{"formula": "BaSr3Ge2", "sg": "Pmc21", "case": "electrons", "xc": "HSE06 with spin–orbit coupling", "Seebeck coefficient at 600 K (doping 1e+18 per cm³) [μV/K]": -401, "Seebeck coefficient at 600 K (doping 1e+19 per cm³) [μV/K]": -223, "Seebeck coefficient at 600 K (doping 1e+20 per cm³) [μV/K]": -87}
{"formula": "CaSc2O4", "sg": "Pnma", "case": "electrons", "xc": "HSE06 with spin–orbit coupling", "Seebeck coefficient at 600 K (doping 1e+18 per cm³) [μV/K]": -590, "Seebeck coefficient at 600 K (doping 1e+19 per cm³) [μV/K]": -392, "Seebeck coefficient at 600 K (doping 1e+20 per cm³) [μV/K]": -203, "Seebeck coefficient at 600 K (doping 1e+21 per cm³) [μV/K]": -60}
{"formula": "Tl3TaSe4", "sg": "I-43m", "case": "mobile holes (h⁺)", "xc": "r2SCAN with spin–orbit coupling", "Seebeck coefficient at 600 K (doping 1e+18 per cm³) [μV/K]": 738, "Seebeck coefficient at 600 K (doping 1e+19 per cm³) [μV/K]": 539, "Seebeck coefficient at 600 K (doping 1e+20 per cm³) [μV/K]": 342, "Seebeck coefficient at 600 K (doping 1e+21 per cm³) [μV/K]": 152}
{"formula": "LaScGe2O7", "sg": "C2", "case": "holes", "xc": "HSE06 with spin–orbit coupling", "Seebeck coefficient at 600 K (doping 1e+18 per cm³) [μV/K]": 765, "Seebeck coefficient at 600 K (doping 1e+19 per cm³) [μV/K]": 567, "Seebeck coefficient at 600 K (doping 1e+20 per cm³) [μV/K]": 369, "Seebeck coefficient at 600 K (doping 1e+21 per cm³) [μV/K]": 178}
{"formula": "Ca6Te5Se", "sg": "C2/m", "case": "holes", "xc": "HSE06 with spin–orbit coupling", "Seebeck coefficient at 600 K (doping 1e+18 per cm³) [μV/K]": 543, "Seebeck coefficient at 600 K (doping 1e+19 per cm³) [μV/K]": 346, "Seebeck coefficient at 600 K (doping 1e+20 per cm³) [μV/K]": 163, "Seebeck coefficient at 600 K (doping 1e+21 per cm³) [μV/K]": 48}
{"formula": "YTa3O9", "sg": "P21/m", "case": "electrons", "xc": "r2SCAN with spin–orbit coupling", "Seebeck coefficient at 600 K (doping 1e+18 per cm³) [μV/K]": -682, "Seebeck coefficient at 600 K (doping 1e+19 per cm³) [μV/K]": -484, "Seebeck coefficient at 600 K (doping 1e+20 per cm³) [μV/K]": -290, "Seebeck coefficient at 600 K (doping 1e+21 per cm³) [μV/K]": -118}
{"formula": "Sr3Ga3Ge2NbO14", "sg": "P321", "case": "mobile holes (h⁺)", "xc": "r2SCAN with spin–orbit coupling", "remark": "The holes are so heavy that they may hop rather than move in bands, which the calculation assumes", "Seebeck coefficient at 600 K (doping 1e+18 per cm³) [μV/K]": 800, "Seebeck coefficient at 600 K (doping 1e+19 per cm³) [μV/K]": 602, "Seebeck coefficient at 600 K (doping 1e+20 per cm³) [μV/K]": 403, "Seebeck coefficient at 600 K (doping 1e+21 per cm³) [μV/K]": 203}
{"formula": "Sr3TeS2", "sg": "P-3m1", "case": "electrons as charge carriers", "xc": "HSE06 with spin–orbit coupling", "Seebeck coefficient at 600 K (doping 1e+18 per cm³) [μV/K]": -580, "Seebeck coefficient at 600 K (doping 1e+19 per cm³) [μV/K]": -382, "Seebeck coefficient at 600 K (doping 1e+20 per cm³) [μV/K]": -194, "Seebeck coefficient at 600 K (doping 1e+21 per cm³) [μV/K]": -58}
{"formula": "Cs3OCl", "sg": "Pnma", "case": "holes", "xc": "r2SCAN with spin–orbit coupling", "remark": "The holes are so heavy that they may hop rather than move in bands, which the calculation assumes", "Seebeck coefficient at 600 K (doping 1e+18 per cm³) [μV/K]": 840, "Seebeck coefficient at 600 K (doping 1e+19 per cm³) [μV/K]": 641, "Seebeck coefficient at 600 K (doping 1e+20 per cm³) [μV/K]": 443, "Seebeck coefficient at 600 K (doping 1e+21 per cm³) [μV/K]": 245}
{"formula": "MgGaAlTe4", "sg": "I-4", "case": "electrons", "xc": "HSE06 with spin–orbit coupling", "Seebeck coefficient at 600 K (doping 1e+18 per cm³) [μV/K]": -458, "Seebeck coefficient at 600 K (doping 1e+19 per cm³) [μV/K]": -266, "Seebeck coefficient at 600 K (doping 1e+20 per cm³) [μV/K]": -114, "Seebeck coefficient at 600 K (doping 1e+21 per cm³) [μV/K]": -64}
{"formula": "C6H4Cu2N4S2", "sg": "P2_1/c", "case": "mobile holes (h⁺)", "xc": "HSE06 with spin–orbit coupling", "Seebeck coefficient at 600 K (doping 1e+18 per cm³) [μV/K]": 712, "Seebeck coefficient at 600 K (doping 1e+19 per cm³) [μV/K]": 514, "Seebeck coefficient at 600 K (doping 1e+20 per cm³) [μV/K]": 320, "Seebeck coefficient at 600 K (doping 1e+21 per cm³) [μV/K]": 145}
{"formula": "Mg3MoN4", "sg": "C2/m", "case": "electrons", "xc": "r2SCAN with spin–orbit coupling", "Seebeck coefficient at 600 K (doping 1e+18 per cm³) [μV/K]": -685, "Seebeck coefficient at 600 K (doping 1e+19 per cm³) [μV/K]": -487, "Seebeck coefficient at 600 K (doping 1e+20 per cm³) [μV/K]": -294, "Seebeck coefficient at 600 K (doping 1e+21 per cm³) [μV/K]": -127}
{"formula": "ScInS2", "sg": "R3m", "case": "holes", "xc": "HSE06 with spin–orbit coupling", "Seebeck coefficient at 600 K (doping 1e+18 per cm³) [μV/K]": 471, "Seebeck coefficient at 600 K (doping 1e+19 per cm³) [μV/K]": 276, "Seebeck coefficient at 600 K (doping 1e+20 per cm³) [μV/K]": 108}
{"formula": "gamma-TeO2", "case": "electrons as charge carriers", "xc": "HSE06 with spin–orbit coupling", "Seebeck coefficient at 600 K (doping 1e+18 per cm³) [μV/K]": -622, "Seebeck coefficient at 600 K (doping 1e+19 per cm³) [μV/K]": -424, "Seebeck coefficient at 600 K (doping 1e+20 per cm³) [μV/K]": -236, "Seebeck coefficient at 600 K (doping 1e+21 per cm³) [μV/K]": -88}
{"formula": "Cu2MgSiTe4", "sg": "I-42m", "case": "electrons as charge carriers", "xc": "HSE06 with spin–orbit coupling", "Seebeck coefficient at 600 K (doping 1e+18 per cm³) [μV/K]": -535, "Seebeck coefficient at 600 K (doping 1e+19 per cm³) [μV/K]": -340, "Seebeck coefficient at 600 K (doping 1e+20 per cm³) [μV/K]": -170, "Seebeck coefficient at 600 K (doping 1e+21 per cm³) [μV/K]": -82}
{"formula": "β-AgGaO2", "case": "electrons as charge carriers", "xc": "r2SCAN with spin–orbit coupling", "remark": "The undoped crystal's own electrons and holes change the coefficient by 10 μV/K or more up to 10¹⁸ per cm³ at 600 K and up to 10¹⁹ at 900 K, and the second set's often at heavier doping and lower temperature too. Those values hang on the gap, and on giving electrons and holes the same relaxation time. r2SCAN usually makes a gap too narrow. HSE06 gives these bands a gap of 1.78 eV", "Seebeck coefficient at 600 K (doping 1e+18 per cm³) [μV/K]": -394, "Seebeck coefficient at 600 K (doping 1e+19 per cm³) [μV/K]": -217, "Seebeck coefficient at 600 K (doping 1e+20 per cm³) [μV/K]": -75}
{"formula": "C4H12CaO10", "sg": "P-1", "case": "electrons as charge carriers", "xc": "r2SCAN with spin–orbit coupling", "remark": "The electrons are so heavy that they may hop rather than move in bands, which the calculation assumes", "Seebeck coefficient at 600 K (doping 1e+18 per cm³) [μV/K]": -749, "Seebeck coefficient at 600 K (doping 1e+19 per cm³) [μV/K]": -551, "Seebeck coefficient at 600 K (doping 1e+20 per cm³) [μV/K]": -352, "Seebeck coefficient at 600 K (doping 1e+21 per cm³) [μV/K]": -156}
{"formula": "Zn2TeSe", "sg": "Cm", "case": "mobile holes (h⁺)", "xc": "HSE06 with spin–orbit coupling", "Seebeck coefficient at 600 K (doping 1e+18 per cm³) [μV/K]": 533, "Seebeck coefficient at 600 K (doping 1e+19 per cm³) [μV/K]": 340, "Seebeck coefficient at 600 K (doping 1e+20 per cm³) [μV/K]": 177, "Seebeck coefficient at 600 K (doping 1e+21 per cm³) [μV/K]": 68}
{"formula": "Ga2Ge2O7", "sg": "P2_1/c", "case": "electrons as charge carriers", "xc": "HSE06 with spin–orbit coupling", "Seebeck coefficient at 600 K (doping 1e+18 per cm³) [μV/K]": -438, "Seebeck coefficient at 600 K (doping 1e+19 per cm³) [μV/K]": -245, "Seebeck coefficient at 600 K (doping 1e+20 per cm³) [μV/K]": -87}
{"formula": "Mg2CdZn2Te5", "sg": "I-4m2", "case": "mobile holes (h⁺)", "xc": "r2SCAN with spin–orbit coupling", "Seebeck coefficient at 600 K (doping 1e+18 per cm³) [μV/K]": 587, "Seebeck coefficient at 600 K (doping 1e+19 per cm³) [μV/K]": 390, "Seebeck coefficient at 600 K (doping 1e+20 per cm³) [μV/K]": 206, "Seebeck coefficient at 600 K (doping 1e+21 per cm³) [μV/K]": 65}
{"formula": "Y3ScO6", "sg": "Cmc21", "case": "holes", "xc": "HSE06 with spin–orbit coupling", "Seebeck coefficient at 600 K (doping 1e+18 per cm³) [μV/K]": 736, "Seebeck coefficient at 600 K (doping 1e+19 per cm³) [μV/K]": 538, "Seebeck coefficient at 600 K (doping 1e+20 per cm³) [μV/K]": 340, "Seebeck coefficient at 600 K (doping 1e+21 per cm³) [μV/K]": 150}
{"formula": "Sr2Al6O11", "sg": "Pnnm", "case": "electrons as charge carriers", "xc": "r2SCAN with spin–orbit coupling", "Seebeck coefficient at 600 K (doping 1e+18 per cm³) [μV/K]": -479, "Seebeck coefficient at 600 K (doping 1e+19 per cm³) [μV/K]": -284, "Seebeck coefficient at 600 K (doping 1e+20 per cm³) [μV/K]": -112}
{"formula": "Rb2SnO2", "sg": "P2_12_12_1", "case": "electrons as charge carriers", "xc": "r2SCAN with spin–orbit coupling", "Seebeck coefficient at 600 K (doping 1e+18 per cm³) [μV/K]": -682, "Seebeck coefficient at 600 K (doping 1e+19 per cm³) [μV/K]": -485, "Seebeck coefficient at 600 K (doping 1e+20 per cm³) [μV/K]": -292, "Seebeck coefficient at 600 K (doping 1e+21 per cm³) [μV/K]": -115}
{"formula": "Ca2GeS3", "sg": "Immm", "case": "mobile holes (h⁺)", "xc": "HSE06 with spin–orbit coupling", "Seebeck coefficient at 600 K (doping 1e+18 per cm³) [μV/K]": 694, "Seebeck coefficient at 600 K (doping 1e+19 per cm³) [μV/K]": 496, "Seebeck coefficient at 600 K (doping 1e+20 per cm³) [μV/K]": 298, "Seebeck coefficient at 600 K (doping 1e+21 per cm³) [μV/K]": 105}